{"compound": "a-Si3N4 with 4.3 NH2/nm² and 4.3 NH/nm²", "system": "reaction N-H* + MoO2Cl2 → N-MoO2Cl* + HCl at a full inhibitor layer of CF3C2H4SH (bound by CF3C2H4SH + NH2* → C3H4SF3* + NH3; 3.4 per nm²), less one molecule per cell,, 1.16 nm² cell", "method": "r²SCAN+rVV10", "remark": "one patch of a glass that a learned potential made; the reference layer relaxed to a lower form; the slab has a lower form", "TS Mo···N distance, shorter reacting contact [angstrom]": 2.15, "longer forming-or-breaking Mo-N distance at the TS [angstrom]": 2.17, "d(N–H) of the reacting pair at the TS [angstrom]": 1.36, "d(Mo–Cl) of the reacting pair at the TS [angstrom]": 3.90, "d(H–Cl) of the reacting pair at the TS [angstrom]": 1.53}
{"compound": "bare TiN(100)", "system": "reaction Mo(NtBu)2(NMe2)2 → Mo(NtBu)2(NMe2)* + NMe2* (Mo(NtBu)2(NMe2)2 = bis(tert-butylimido)bis(dimethylamido)molybdenum) at a full inhibitor layer of butanal (bound by butanal → C4H7O* + ½ H2; 5.6 per nm²), less one molecule per cell,, 1.78 nm² cell", "method": "r²SCAN+rVV10", "remark": "an unconfirmed saddle", "d(Mo–N) of the reacting pair at the TS [angstrom]": 2.85, "d(N–Ti) of the reacting pair at the TS [angstrom]": 2.30}